Within DFT-HSE06, Cs3Pd2Cl7 (I4/mmm) is found to have a size of the largest magnetic moment inside any palladium atomic sphere of 1.07 μ_B.